Computed values

| crystal | system | functional | remark | result |
|---|---|---|---|---|
| a 5-atom In cluster on Mo(110), with half a layer of O in threefold hollows (2×1) | lowest heaped or upright form | r²SCAN+rVV10 | - | r_min(In-In) within the cluster 3.11 Å; shortest distance to a surface O atom 2.45 Å; net Bader charge of the cluster 1.50 e; cluster-projected net spin moment, Hirshfeld scheme 0.0 Bohr magnetons; cluster–support adhesion energy, E_adh (gas-phase cluster fixed in the adsorbed geometry as reference, positive for binding) 7.75 eV |
| In_4/β-Si₃N₄(0001) (bare surface) | lowest-energy 2D structure, lying flat | r²SCAN+rVV10 | the surface is metastable, as it has a lower form | r_min(In-In) within the cluster 2.89 Å; shortest distance to a surface N atom 2.33 Å; net Bader charge of the cluster 2.19 e; cluster-projected net spin moment, Hirshfeld scheme 0.0 Bohr magnetons; cluster–support adhesion energy, E_adh (gas-phase cluster fixed in the adsorbed geometry as reference, positive for binding) 9.49 eV |